Computed values

Mn16 Ni1 Rh15 Si16 in Cm, monoclinic / r²SCAN / average volume per atom 13.8 A^3/atom
O2 Sc5 in C2/c, monoclinic / r2SCAN+rVV10 / average volume per atom 16.6 A^3/atom
Al4 La1 Ni1 in Pmma, orthorhombic / r²SCAN / average volume per atom 18.3 A^3/atom
SrMg4Pd in Cmcm / r²SCAN / average volume per atom 25.1 A^3/atom